Calculated properties

We ran r²SCAN on a Zn atom (bonded to 4 O; 3.92 Å from the defect) at interstitial H (charge -1; as H on metal; nearest metals Zn at 1.6 Å, In at 1.9 Å, Zn at 2.9 Å, In at 3.1 Å and Ga at 3.2 Å) in InGaZnO<sub>4</sub> (amorphous, quench rate = 270 K/ps) (remark: such values missed their lab check; a learned potential made the glass; usually not the lowest form at this charge) and found that its ⁶⁷Zn NMR quadrupolar coupling parameter C_Q is 24.9 MHz and its asymmetry parameter of the nuclear quadrupole interaction is 0.47.